Calculated properties

monoclinic HfO$_2$, fluorine–vacancy complex (F$_\text{O}$–v$_\text{Hf}$), O site (3 × Hf, 2.04–2.14 Å), q = -3 | DFT-r2SCAN | q$_{Bader}$(O) for one atom 3.1 Å from the defect center: -1.30 e | q$_{Bader}$(Hf) for one atom 3.2 Å from the defect center: 2.61 e | q$_{Bader}$(O) averaged over 2 atoms 3.3 Å from the defect center: -1.36 e | q$_{Bader}$(Hf) for one atom 3.4 Å from the defect center: 2.61 e | q$_{Bader}$(O) averaged over 3 atoms 3.5 Å from the defect center: -1.29 e | q$_{Bader}$(O) for one atom 3.6 Å from the defect center: -1.36 e
V/o-ZrO$_2$/V stack in short circuit ((001)-oriented Pca2_1 film, (110)-oriented metal), 8 cation planes thick, bcc V strained to fit the film, abrupt single-domain model, polarization counted from cubic fluorite, planes counted from the interface that the polarization points away from | r²SCAN+rVV10 (remark: not checked against measurements) | DOS(E$_F$) of cation plane 1: 0.15 per eV per cation | DOS(E$_F$) of cation plane 2: 0.014 per eV per cation | DOS(E$_F$) of cation plane 3: 0.0014 per eV per cation | DOS(E$_F$) of cation plane 4: 0.00054 per eV per cation | DOS(E$_F$) of cation plane 5: 0.0019 per eV per cation | DOS(E$_F$) of cation plane 6: 0.021 per eV per cation
W (#223), Co solute | RPBE on r²SCAN geometries (remark: the same calculation in r2SCAN missed its lab check) | Q$_{int}$ (equilibrium, from the most stable site): 4.53 eV
aqueous half-reaction [Mn(NH3)2(H2O)4]³⁺ + e⁻ ⇌ [Mn(NH3)2(H2O)4]²⁺ | ωB97M-V/SMD//B3LYP-D4 with 12 explicit outer waters (remark: the method's mean absolute error on like measurements is 0.19 V) | standard potential E° vs. SHE: 1.36 V
S at the Σ27 (115)[1-10] symmetric tilt grain boundary in fcc Cu, substitutional solute on the Cu site, 3.01 atoms nm⁻² | r²SCAN + Landauer transport (remark: this method missed its lab check on pure metals' clean boundaries; may depend on the cell's size; the solute changed the boundary's structure; may not be converged) | change in specific resistance relative to the clean grain boundary: 0.252 fΩ m² | specific resistance: 0.373 fΩ m² | mean probability of electron backscattering at the interface: 29.7 % | G/A (Landauer): 0.7942 ×10¹⁵ S/m²
adsorbed SiHBr$_3$ on Mo(110) | r²SCAN+rVV10//rev-vdW-DF2 (remark: the same calculation in rev-vdW-DF2 missed its lab check on binding energies; some starts fell apart, so it may be short-lived) | Gibbs adsorption energy within the harmonic approximation at 200 °C and 10 Pa: 0.17 eV | Gibbs adsorption energy within the harmonic approximation at 300 °C and 10 Pa: 0.42 eV | Gibbs adsorption energy within the harmonic approximation at 400 °C and 10 Pa: 0.66 eV
fluorinated β-Ga$_2$O$_3$(010), θ(F) = 11.6 nm⁻², reaction GaH* + 2 F* → Ga vacancy + GaHF2(g) at a top Ga atom (originally bonded to 3 F and 2 O), A = 1.37 nm² per surface cell | RPBE//r²SCAN+rVV10 (remark: not checked against measurements; a state may be metastable; the surface is metastable, as it has a lower form) | E$_{des}$(etch product): 2.27 eV
N dangling bond (backed by two Si) with S in place of the N near the interface of SiO2 on Si3N4, 6.0 Å deep in a-Si$_3$N$_4$, measured from interface 2 | DFT-r2SCAN (remark: one site in one model; shallow levels aren't counted) | equilibrium charge state over the entire bandgap of amorphous Si$_3$N$_4$: 0.00 e
gaseous SnFBr⁺, doublet, cation of: bromofluorotin | ωB97X-D3(BJ) | interatomic distance d(Sn-F): 1.875 angstrom | interatomic distance d(Sn-Br): 2.415 angstrom | θ(Br–Sn–F): 117 degrees
Si$_2$H$_6$ adsorbate on a distorted, bare cubic TaN(100) slab, intact molecule, surface coverage 0.65 nm^-2 | vdW-DF2 (remark: the same calculation in r2SCAN+rVV10 missed its lab check; the clean slab has a lower form in this method; distant slab atoms move, so it may depend on the cell's size; the thin slab distorts; the surface is metastable, as it has a lower form; at best metastable, as a reacted form is lower in r2SCAN+rVV10) | E$_{slab}$+ads − E$_{slab}$ − E$_{ads}$,free: -0.48 eV
a Si dangling bond (backed by three O) near the interface of SiO2 on Si(001) (model 3), 3.6 Å into the amorphous SiO2 from interface 2, total charge 0, reaction: Si• + H2 → Si-H + H | LC-ωPBE + transition-state theory with a kT/h prefactor (remark: one path at one site in one model; the same calculation in HSE06 missed its lab check) | log10(k$_f$/s⁻¹) with zero-point energy correction at 125 °C: 7.8 | log10(k$_f$/s⁻¹) with zero-point energy correction at 400 °C: 10.1 | log10 k_−1 (k_−1 in s⁻¹, reverse step, ZPE-corrected) at 125 °C: 10.3 | log10 k_−1 (k_−1 in s⁻¹, reverse step, ZPE-corrected) at 400 °C: 11.6
gaseous ZnCl(hmds)⁻, doublet, anion of: (bis(trimethylsilyl)amido)chlorozinc | ωB97X-D3(BJ) | Hirshfeld charge q(Zn): 0.17 e | Hirshfeld charge q(Cl): -0.47 e | Hirshfeld charge on the bis(trimethylsilyl)amido ligand: -0.70 e | Hirshfeld spin population on the Zn atom: 0.73 | Hirshfeld spin population on the Cl atom: 0.09 | Hirshfeld spin population on the bis(trimethylsilyl)amido ligand: 0.18